DFT results

the reaction CH3OH* + F* → CH3O* + HF* on Mo(111) | r2SCAN+rVV10//rev-vdW-DF2 (remark: the same calculation in rev-vdW-DF2 missed its lab check; a lower minimum lies just before the saddle; the top lies below the separated reactants or products) | barrier height from the separately adsorbed reactants: 0.31 eV
amorphous Si3N4 with 4.3 NH2 and 4.3 NH per nm², WCl5 adsorbed on a full inhibitor layer of acetylacetone (enol) (bound by Hacac + NH2* → C5H7O2* + NH3; 3.4 per nm²), less one molecule per cell,, 1.16 nm² cell | r2SCAN+rVV10 (remark: one patch of a glass that a learned potential made; the slab has a lower form) | nearest-neighbour distance from the molecule's W to inhibitor O: 1.97 Å | W height of the precursor above the pristine layer's top heavy atom: 0.7 Å | total Bader charge of the adsorbed molecule: -0.19 e
reduced-density amorphous InGaZnO₄ (ρ = 5.24 g cm⁻³), O atom (of a hydroxyl; neighbours Ga at 1.88 Å (which has 4 O), Zn at 1.93 Å (4 O); H at 1.005 Å; 1.0 Å from the defect) at interstitial H (charge +1; as a hydroxyl; nearest metals Ga at 2.5 Å, Zn at 2.5 Å, Zn at 2.9 Å, In at 3.1 Å and In at 3.4 Å), 1 eV line broadening, absolute energy scale set by the measured peak of ZnO | LAK with a full core hole on r2SCAN geometries (remark: such values missed their lab check; a learned potential made the glass) | E_onset (O K-edge, σ = 0.25 Mb): 533.82 eV | intensity-weighted mean energy of the O K-edge absorption (528–548 eV): 539.53 eV | E_peak (O K-edge XAS, peak 1 of 2): 536.6 eV | energy of the 2nd of 2 maxima in the oxygen K-edge X-ray absorption spectrum: 539.8 eV
ZrCl₄/a-SiO₂ (dried surface, strained exposed Si, 1.4 free OH nm⁻²), undissociated, 0.69 molecules/nm² | ωB97M-V//r2SCAN+rVV10 (remark: the same calculation in r2SCAN+rVV10 missed its lab check; one small patch, and a learned potential made the glass; the surface is metastable, as it has a lower form; at best metastable, as a reacted form is lower in r2SCAN+rVV10) | adsorption energy (negative if bound): -1.16 eV
WF₆ adsorbed on the fluorinated m-HfO₂(1̄11) surface with a surface F density of 18.3 nm⁻², undissociated, 0.76 molecules/nm² | HSE06-D3//r2SCAN+rVV10 (remark: not checked against measurements; the surface is metastable, as it has a lower form; a bond of the surface opens) | adsorption energy (negative if bound): -0.55 eV
bare Ru(0001), inhibitor layer of butanethiol (bound by BuSH → C4H9S* + ½ H2), 1.57 nm² cell | optB88-vdW//r2SCAN+rVV10 (remark: r2SCAN+rVV10 missed its lab check on layers' densities and losses) | saturation density of molecules, until sites are exhausted or further molecules bind over 2.0 eV more weakly than the first: 5.7 molecules per nm²
silicon, Ti in an interstitial position, net spin moment: 2 μB for charge +2, 3 μB for charge +1 | HISS (remark: this level is far from its measurements; such values missed their lab check) | vertical PL energy, conduction band electron captured by the defect at q = +2: 1.03 eV | vertical photoionisation energy for electron release from charge state +1: 1.16 eV | classical (Franck-Condon) emission energy for radiative hole capture at charge +1: 0.26 eV | vertical optical ionization energy, hole to the valence band, initial charge state +2: 0.39 eV
gaseous Sn(nBu)Cl2⁻, singlet, anion of: butyldichlorotin | ωB97X-D3(BJ) | net Hirshfeld charge on the Sn atom: 0.11 e | Hirshfeld charge on the butyl ligand: -0.31 e | Hirshfeld atomic charge of each Cl: -0.40 e
gaseous NbH5, name: niobium pentahydride | ωB97X-D3(BJ) | E_ZPE: 0.848 eV | smallest harmonic wavenumber: 156 cm-1 | maximum harmonic vibrational wavenumber: 1965 cm-1
a-Al₂O₃ with an OH site density of 7.2 sites/nm², reaction O-H* + AlMe2(OiPr) → O-AlMe2* + iPrOH (AlMe2(OiPr) = isopropoxodimethylaluminium) at a full inhibitor layer of aniline (bound by aniline + OH* → C6H6N* + H2O; 4.5 per nm²), less one molecule per cell,, cell footprint 1.11 nm² | HSE06-D3(BJ)//r2SCAN+rVV10 (remark: not checked against measurements; an unconfirmed saddle; one patch of a glass that a learned potential made; the slab has a lower form) | transition-state energy relative to the separated reactants: -0.17 eV | barrier height measured from the adsorbed state: 0.89 eV | change in transition-state energy due to the inhibitor (inhibited − uninhibited, most favorable site on each): 2.24 eV
Br atom transfer from adsorbed SiBrCH₃ to the Si-terminated (112) surface of tetragonal MoSi₂, leaving SiCH₃* | rev-vdW-DF2 (remark: this method missed its lab check) | intrinsic activation energy of the surface step, from the adsorbed reactant: 0.20 eV
diamond (carbon), substitutional Cu atom, charge state -1, 2 unpaired electrons, free-carrier scattering neglected, defect concentration 1 × 10²⁰ cm⁻³ | PBEsol (partly with r2SCAN force constants) + T-matrix and Boltzmann transport (remark: the same calculation in r2SCAN missed its lab check on dopants that give free carriers; leaves out scattering by the defect's spin or reorientation; rough, as its spin state depends on the k-points) | κph at T = 200 K: 619 W/(m K) | κph at T = 400 K: 382 W/(m K) | κph at T = 600 K: 354 W/(m K)